DFT results

## W4Si3 [P4/nmm]
DFT (r2SCAN) results
formation energy: -0.2 eV per atom

## YCF7 [I4/mcm]
r2SCAN+rVV10 results
density: 4.03 g/cm³
energy above competing phases: 231 meV/atom
cohesive energy: 4.95 eV/atom